Computed values

Within AM05, Sc2InN (P63/mmc) (on the lattice of Y2InN) is found to have a density of states within about 0.2 eV of the Fermi level of 0.716 states/eV per atom. SrCa2Ga4 (Immm) was studied in HSEsol, where its density of states within about 0.2 eV of the Fermi level equals 0.425 states/eV per atom. Within HSE06, Ta2W3C2N3 (P3m1) is found to have a density of states within about 0.2 eV of the Fermi level of 0.159 states/eV per atom. Within SOGGA, ZrPtCu2 (Cmcm) is found to have a density of states within about 0.2 eV of the Fermi level of 0.555 states/eV per atom. Ti6PtSn (Pm-3) was studied in PBEsol, where its density of states within about 0.2 eV of the Fermi level equals 1.107 states/eV per atom, its shear modulus (Hill average) equals 66.73 GPa, its Young's modulus (Hill average) equals 173.6 GPa, its elastic constant C11 equals 253.4 GPa, its elastic constant C12 equals 90.80 GPa and its elastic constant C44 equals 58.47 GPa. Within r2SCAN+D3(BJ), BaCaSr4In2O2 (I4/mmm) (+3.38% shear strain between [001] and [100]) is found to have a density of states within about 0.2 eV of the Fermi level of 0.734 states/eV per atom, an energy relative to the unstrained cell of 3.558 meV/atom and a shear stress of 1.214 GPa. AlZr4InC2 (P-6m2) was studied in OFR2, where its density of states within about 0.2 eV of the Fermi level equals 0.310 states/eV per atom. Mo6GeSi2 (P-62m) was studied in LDA, where its density of states within about 0.2 eV of the Fermi level equals 0.588 states/eV per atom.